[r2SCAN] AgPdO(AsO4) in #15: ⟨q_Bader⟩(Ag) = 0.86 e, ⟨q_Bader⟩(Pd) = 1.53 e, ⟨q_Bader⟩(As) = 2.75 e, ⟨q_Bader⟩(O) = -1.03 e
[r2SCAN] Ti2MnCo in Fm-3m: ⟨q_Bader⟩(Ti) = 1.25 e, ⟨q_Bader⟩(Mn) = -1.04 e, ⟨q_Bader⟩(Co) = -1.46 e
[r2SCAN] LiBaAlP2 in #12: ⟨q_Bader⟩(Li) = 0.86 e, ⟨q_Bader⟩(Ba) = 1.37 e, ⟨q_Bader⟩(Al) = 2.10 e, ⟨q_Bader⟩(P) = -2.17 e
[r2SCAN] Fe2Co3 in #139: ⟨q_Bader⟩(Fe) = 0.26 e, ⟨q_Bader⟩(Co) = -0.18 e
[r2SCAN+U+rVV10] Sr3Fe2O5Br2 in I4/mmm: ⟨q_Bader⟩(Sr) = 1.59 e, ⟨q_Bader⟩(Fe) = 1.82 e, ⟨q_Bader⟩(O) = -1.37 e, ⟨q_Bader⟩(Br) = -0.78 e
[r2SCAN] SrMg2Zn4 in #139: ⟨q_Bader⟩(Sr) = 1.31 e, ⟨q_Bader⟩(Mg) = 1.47 e, ⟨q_Bader⟩(Zn) = -1.06 e
[r2SCAN] Ca2Au4In3 in #64: ⟨q_Bader⟩(Ca) = 1.44 e, ⟨q_Bader⟩(Au) = -1.04 e, ⟨q_Bader⟩(In) = 0.42 e
[r2SCAN] V3RhN in Pm-3m: ⟨q_Bader⟩(V) = 1.15 e, ⟨q_Bader⟩(Rh) = -1.59 e, ⟨q_Bader⟩(N) = -1.86 e
[r2SCAN] NiPd12Pt3 in P4/mmm: ⟨q_Bader⟩(Ni) = 0.38 e, ⟨q_Bader⟩(Pd) = 0.03 e, ⟨q_Bader⟩(Pt) = -0.23 e
[r2SCAN] PtAg in #59: ⟨q_Bader⟩(Pt) = -0.22 e, ⟨q_Bader⟩(Ag) = 0.22 e
[r2SCAN+U] Mn8O13F3 in #1: ⟨q_Bader⟩(Mn) = 1.99 e, ⟨q_Bader⟩(O) = -1.06 e, ⟨q_Bader⟩(F) = -0.74 e
[r2SCAN] cubic double perovskite Ba2YBiO6: ⟨q_Bader⟩(Ba) = 1.60 e, ⟨q_Bader⟩(Y) = 2.21 e, ⟨q_Bader⟩(Bi) = 2.62 e, ⟨q_Bader⟩(O) = -1.34 e
[r2SCAN] HfTiO4 in #1: ⟨q_Bader⟩(Hf) = 2.74 e, ⟨q_Bader⟩(Ti) = 2.37 e, ⟨q_Bader⟩(O) = -1.28 e
[r2SCAN] IrPSe in #61: ⟨q_Bader⟩(Ir) = 0.02 e, ⟨q_Bader⟩(P) = 0.23 e, ⟨q_Bader⟩(Se) = -0.26 e
[r2SCAN+rVV10] CeYSe2 in R-3m: ⟨q_Bader⟩(Ce) = 1.43 e, ⟨q_Bader⟩(Y) = 1.74 e, ⟨q_Bader⟩(Se) = -1.59 e
[r2SCAN] Fe in #63: ⟨q_Bader⟩(Fe) = 0.00 e